Simulation summary

ordered Sn1.5Ge0.5C in Imm2 by r²SCAN → V/N 19.6 Å³/atom